Calculated properties

According to HSE, Ti on the Hf site in monoclinic hafnia (space group P2$_{1}$/c) (net spin 1 μB at charge +1 and 0 μB at charge 0) (remark: the host also self-traps holes; such energies were too low in their lab check) has a vertical photoionization energy (hole release from charge +1) of 1.63 eV.